Calculated properties

Formula, Symmetry, Case, Method, Remark, Result
Sr3Sc2O5Te, No. 123, "phosphorus replacing oxygen (P(O)) (4-fold site), 5% P doping", GGA-PBEsol, doubtful: the cell isn't fully relaxed, net μ_spin per cell 0.098 Bohr magnetons; largest single-site spin moment (m_max) 0.030 Bohr magnetons
orthorhombic perovskite YGaO3, -, "phosphorus replacing oxygen (P(O)) (4-fold site), 1 of 24 replaced", r²SCAN, -, net μ_spin per cell 1 Bohr magnetons; largest single-site spin moment (m_max) 0.411 Bohr magnetons
ZrPtIn (110), No. 216, film thickness 9.0 Å, r²SCAN, -, work function φ 3.94 eV
Ti6Al2P, No. 189, "neutral titanium vacancy (V(Ti)) (14-fold site), 54-atom simulation cell, with respect to the elemental phases", PET-OMAD-S (machine-learned potential), -, defect formation enthalpy ΔH_f 2.47 eV
Sc3Au2CuZn3, No. 157, -, BEEF-vdW, -, density of states N(E) averaged over approximately E_F ± 0.4 eV 0.696 states/eV per atom
K3Cl2I (11-20), No. 164, film thickness 9.2 Å, HLE16, -, EA 1.57 eV
KLiCu2Cl4 (001), No. 23, film thickness 16.0 Å, LDA, -, E_surf 0.20 J/m^2
ilmenite-type MgGeO3, R-3, "W substituting for Ge, 1 in 8", r²SCAN, doubtful, largest single-site spin moment (m_max) 1.045 Bohr magnetons